When Ga segregated at the Σ9 (221)[1-10] symmetric tilt grain boundary in fcc Cu (substituting for Cu 2.2 Å from the boundary plane, one solute atom per 0.77 nm²) is calculated with r2SCAN meta-GGA (remark: this method missed its lab check), the solute segregation energy, referenced to a substitutional site in bulk Cu (negative values favour segregation) is -0.04 eV.